Computed values

| Crystal | Symmetry | Case | Method | Result |
|---|---|---|---|---|
| Nb3Mo3Ge2 | R32 | - | DFT (r2SCAN) | net spin moment 0.0 μB per atom |
| rhombohedral Hf2AuAl3 | #166 | (10-14) surface plane | DFT (r2SCAN) | E_vac − EF 4.3 eV |